Q: What does r2SCAN meta-GGA give for cubic MgNbPtCu in No. 216?
A: The number of 4d electrons per niobium atom in filled states is 4.6, the mean energy of the filled niobium 4d states measured from the Fermi level is -2.48 eV, the number of 5d electrons per platinum atom in filled states is 9.0, the mean energy of the filled platinum 5d states measured from the Fermi level is -4.06 eV, the number of 3d electrons per copper atom in filled states is 9.7 and the mean energy of the filled copper 3d states measured from the Fermi level is -2.94 eV.

Q: What does r²SCAN+rVV10 give for tetragonal Ba2Pt4InBi3 in No. 115?
A: The imaginary dielectric function ε_2 (interband only) at 3 eV is 9.1 and the imaginary dielectric function ε_2 (interband only) at 5 eV is 8.1.

Q: What does r²SCAN+U give for rhombohedral CsBe2UCl8 in No. 148?
A: The total magnetic moment per atom is 0.25 μB/atom.

Q: What does r2SCAN meta-GGA give for RbCuAl(PO4)2 in P21/c?
A: The compression modulus is 64 GPa.

Task: estimate the HSE06 hybrid DFT result for rhombohedral K4LiRh3O8 in No. 166.
Answer: largest unsigned sphere-projected magnetic moment among rhodium sites 0.51 μB and largest unsigned sphere-projected magnetic moment among oxygen sites 0.12 μB

Task: estimate the r2SCAN meta-GGA result for layered perovskite BaLa2In2O7.
Answer: number of 5p electrons per barium atom in filled states 5.9, occupied Ba 5p band centre relative to the VBM -10.97 eV, number of 5d electrons per lanthanum atom in filled states 1.2, occupied La 5d band centre relative to the VBM -2.11 eV, number of 4f electrons per lanthanum atom in filled states 0.2 and occupied La 4f band centre relative to the VBM -1.41 eV

Q: What does r2SCAN meta-GGA give for KBi(CO3)2 in C2/c?
A: The zz component of the K electric-field-gradient tensor in its principal axis system is -1.07 ×10²¹ V/m², the η_Q(K) is 0.10, the size of the K NMR quadrupolar coupling C_Q is 1.56 MHz, the highest ν_NQR(K) is 0.782 MHz, the zz component of the Bi electric-field-gradient tensor in its principal axis system is 18.3 ×10²¹ V/m² and the η_Q(Bi) is 0.68.

Task: estimate the r²SCAN+rVV10 result for monoclinic La4GeAsI2 in No. 10.
Answer: volume-normalized absorption cross section of a small nanosphere in water (400–700 nm) 13 μm²/μm³ and volume-normalized absorption cross section of a small nanosphere in water (700–1350 nm) 17 μm²/μm³

Q: What does r2SCAN meta-GGA give for orthorhombic Sr3Pd2Ag2Ge4 in No. 71?
A: The mean Bader charge on strontium atoms is 1.42 e, the mean Bader charge on palladium atoms is -0.62 e, the mean Bader charge on silver atoms is -0.61 e and the mean Bader charge on germanium atoms is -0.45 e.

Task: estimate the r2SCAN meta-GGA result for trigonal LiTlNbF6 in No. 163.
Answer: valence-band separation E_v1 − E_v2 within the VBM spin channel 0.00 eV

Task: estimate the r2SCAN meta-GGA result for triclinic SrLa2P2N6 in No. 2.
Answer: hull distance 111 meV atom⁻¹, crystal binding energy relative to isolated atoms 5.29 eV per atom and density 5.01 g/cm^3

Task: estimate the r2SCAN meta-GGA result for orthorhombic Y5NiGa2 in No. 55.
Answer: Re ε_r at 633 nm wavelength -4.4 and imaginary relative permittivity (2nk) at 633 nm 16